Computed values

compound, symmetry, system, method, result
K2AgF4 (potassium tetrafluoroargentate(II)), "I4/mmm, no. 139", "(110) biaxial strain, ε∥ = +1.5%, ε⊥ = 0", PBEsol, "density of states within about 0.2 eV of the Fermi level 0.406 states/eV per atom; energy relative to the unstrained cell 1.728 meV/atom; mean in-plane stress, positive in tension 1.365 GPa"
NaSn3, "Pm-3m, no. 221", with the lattice vectors of NaPb3, PBEsol, density of states within about 0.2 eV of the Fermi level 0.467 states/eV per atom; shear modulus (Hill average) 9.00 GPa; Young's modulus (Hill average) 24.17 GPa; elastic constant C11 35.99 GPa; elastic constant C12 20.33 GPa; elastic constant C44 9.88 GPa
Ti2InC MAX phase, -, +1.5% [11-20] uniaxial strain, PBE, "density of states within about 0.2 eV of the Fermi level 0.311 states/eV per atom; energy relative to the unstrained cell 2.747 meV/atom; uniaxial stress, positive in tension 3.759 GPa"
Hf2Zr2N3, R3m, "+1.6% biaxial strain in the (0001) plane, other dimensions held", PBE, "density of states within about 0.2 eV of the Fermi level 0.663 states/eV per atom; energy relative to the unstrained cell 10.15 meV/atom; mean in-plane stress, positive in tension 7.161 GPa"